First-principles data

Q: What does r2SCAN give for palmierite-type Ba3Nb2O8?
A: The density is 5.32 g/cm³, the energy above competing phases is 24 meV/atom and the cohesive energy is 6.37 eV/atom.

Task: estimate the r2SCAN result for N4Y5 in P-3m1, no. 164.
Answer: density 5.50 g/cm³, energy above competing phases 21 meV/atom, cohesive energy 6.14 eV/atom and states at Fermi level 0.21 per eV per atom

Task: estimate the r2SCAN result for CuGaMg2Te4 in I-42m, no. 121.
Answer: density 4.71 g/cm³, energy above competing phases 39 meV/atom and cohesive energy 3.07 eV/atom

Task: estimate the r2SCAN result for Al2TiZn in P4/mmm, no. 123.
Answer: density 4.62 g/cm³, energy above competing phases -13 meV/atom, cohesive energy 3.76 eV/atom and states at Fermi level 0.30 per eV per atom

Task: estimate the r2SCAN+rVV10 result for HfSSe2 in P-1, no. 2.
Answer: density 6.86 g/cm³, energy above competing phases -6 meV/atom and cohesive energy 5.06 eV/atom

Q: What does r2SCAN+rVV10 give for zircon-type O4VY?
A: The density is 4.28 g/cm³, the energy above competing phases is -192 meV/atom and the cohesive energy is 6.78 eV/atom.
Experimentally, O4VY (I41/amd) has a density of 4.22 g/cm³ (298 K).

Task: estimate the r2SCAN result for Lu6MoSb2 in P-62m, no. 189.
Answer: density 9.91 g/cm³, energy above competing phases -44 meV/atom, cohesive energy 4.67 eV/atom and states at Fermi level 0.25 per eV per atom

Task: estimate the r2SCAN result for W2AlB2 in P4/mbm.
Answer: density 12.76 g/cm³, energy above competing phases 4 meV/atom, cohesive energy 6.72 eV/atom and states at Fermi level 0.35 per eV per atom

Task: estimate the HSE06 result for Ge5Te6 in R-3m, no. 166.
Answer: density 6.17 g/cm³ and energy above competing phases 53 meV/atom

Q: What does r2SCAN+rVV10 give for Al3C3Lu in P6_3/mmc, no. 194?
A: The density is 5.75 g/cm³, the energy above competing phases is -87 meV/atom and the cohesive energy is 6.05 eV/atom.

Task: estimate the r2SCAN+rVV10 result for CsPrS2 in P63/mmc.
Answer: density 4.48 g/cm³ and energy above competing phases -139 meV/atom

Q: What does r2SCAN+U give for Tl2Cu3(SeO3)6 in P-1?
A: The density is 5.39 g/cm³ and the energy above competing phases is -9 meV/atom.

Q: What does r2SCAN give for FePt8 in P-1, no. 2?
A: The density is 19.82 g/cm³, the energy above competing phases is 36 meV/atom, the cohesive energy is 5.70 eV/atom and the states at Fermi level is 1.04 per eV per atom.

Task: estimate the r2SCAN result for InNb6Sb in Pm-3, no. 200.
Answer: density 8.87 g/cm³, energy above competing phases 21 meV/atom, cohesive energy 5.65 eV/atom and states at Fermi level 1.23 per eV per atom

Q: What does r2SCAN+rVV10 give for AgHfRbTe3 in P2_1/m, no. 11?
A: The density is 6.57 g/cm³, the energy above competing phases is -17 meV/atom and the cohesive energy is 3.94 eV/atom.

Q: What does optB86b-vdW give for TiTe5 in Cmcm?
A: The density is 6.04 g/cm³, the energy above competing phases is 6 meV/atom and the states at Fermi level is 0.21 per eV per atom.

Q: What does r2SCAN give for benitoite-type BaO9Si3Zr?
A: The density is 3.78 g/cm³, the energy above competing phases is -10 meV/atom and the cohesive energy is 6.65 eV/atom.
Measurements on it find a density of 3.82 g/cm³ (bazirite, natural mineral).

Task: estimate the r2SCAN result for Fe3Pd4 in C2/m, no. 12.
Answer: density 10.08 g/cm³, energy above competing phases 33 meV/atom, cohesive energy 4.44 eV/atom and states at Fermi level 0.52 per eV per atom

Q: What does r2SCAN give for Sc3Se2S2 in R-3m?
A: The density is 3.88 g/cm³, the energy above competing phases is 101 meV/atom, the cohesive energy is 5.29 eV/atom and the states at Fermi level is 0.27 per eV per atom.

Task: estimate the r2SCAN result for I3TeTl in P1, no. 1.
Answer: density 5.38 g/cm³, energy above competing phases 48 meV/atom and cohesive energy 1.98 eV/atom

Task: estimate the r2SCAN result for AlGaLa2O6 in R-3, no. 148.
Answer: density 6.88 g/cm³, energy above competing phases 5 meV/atom and cohesive energy 6.41 eV/atom

Q: What does r2SCAN give for clinopyroxene CaZnGe2O6 in C2/c?
A: The density is 4.82 g/cm³, the energy above competing phases is 10 meV/atom and the cohesive energy is 4.99 eV/atom.

Q: What does r2SCAN give for Rh5V3 in Amm2, no. 38?
A: The density is 10.27 g/cm³, the energy above competing phases is 19 meV/atom, the cohesive energy is 5.55 eV/atom and the states at Fermi level is 0.60 per eV per atom.

Q: What does r2SCAN give for Mn3Zn11 in Immm, no. 71?
A: The density is 7.14 g/cm³, the energy above competing phases is 55 meV/atom, the cohesive energy is 1.87 eV/atom and the states at Fermi level is 0.30 per eV per atom.